Calculated properties

- K₂PtC₂ (space group P3̄m1), uniaxial [112̄0] strain of +1%: r²SCAN calculated minimum vertical band gap 1.085 eV
- VMnNiSi (space group F4̄3m), at p = 16 GPa: rev-vdW-DF2 DOS within ~0.2 eV of EF 1.182 states/eV per atom, average Fermi velocity 1.856 10⁵ m/s, DOS spin polarization near EF 10.72 %, largest local magnetic moment (spin contribution) 0.407 μB
- ordered Ba₂Zr₀.₅Ti₀.₅SnO₆ (space group I4/mmm), (100)-plane biaxial strain: +2%: revPBE electron effective mass 0.30 m_0
- Ti₁₂Cd₂TlSn (space group P6̄m2), cell parameters taken from Ti₁₂In₂TlSn: PBE DOS within ~0.4 eV of EF 1.246 states/eV per atom
- CuCo7V4O16 (space group Pmm2): PBE+U ΔEf -1.8 eV/atom
- Ta₃Al₃C₅ (space group P6₃/mmc): PET-MAD-S 1.6 (machine-learned potential) (remark: without LO-TO splitting) highest Γ-point phonon frequency 885 cm^-1
- ordered NiSi₀.₂₅Ge₀.₇₅ (space group Pm): PBEsol lattice constant a 5.247 Å, b 3.432 Å, unit-cell edge length c 5.675 Å, ρ_calc 7.812 g/cm3, mean NN distance 2.307 Å, lattice angle β of the conventional cell 90.05 deg
- GeZr₂O₆ (space group C222): MACE-MPA-0 (machine-learned potential) ΔEf -2.7 eV/atom
- Cd5Ga3 (space group Pmmm), +2% biaxial strain in the (010) plane: PBEsol maximum first-shell bond length around gallium 3.404 Å, lattice strain perpendicular to the (010) planes -1.923 %
- Hf₂TiNiSi₄ (space group Pm): PBE lattice constant a 5.095 Å, b 3.789 Å, unit-cell edge length c 6.493 Å, ρ_calc 7.752 g/cm3, mean NN distance 2.477 Å, lattice angle β of the conventional cell 100.3 deg
- ordered Cd₀.₂₅Zn₀.₇₅S₀.₅Te₀.₅ (space group P4̄m2): PBE electron effective mass 0.09 m_0
- M-yttrium tantalate: LDA (remark: doubtful: it includes the strain energy of another functional's geometry) energy per atom referenced to the P4̄m2 structure -185.5 meV per atom
- cadmium(II) fluoride, 2D slab, uniaxial strain of +3.2% parallel to the shortest primitive vector: r²SCAN lowest q = 0 optical phonon frequency ν_opt (minus sign if imaginary) 247.3 cm^-1
- TaNiSi (space group F4̄3m): PET-OMat-S (machine-learned potential) ΔEf -0.3 eV/atom
- molybdenum diselenide, 2D slab: PBEsol mean NN distance 2.515 Å, vertical distance between the top and bottom atoms 3.329 Å, lattice constant a 3.267 Å, mean Mo-site bond distance (CN = 6) 2.515 Å
- ordered W₀.₅Mo₀.₅O₂ (space group P4̄2₁m): MACE-MPA-0 (machine-learned potential) (remark: doubtful: it relaxed to a cell whose proportions differ from the given one's by over 8%; without LO-TO splitting) highest Γ-point phonon frequency 654 cm^-1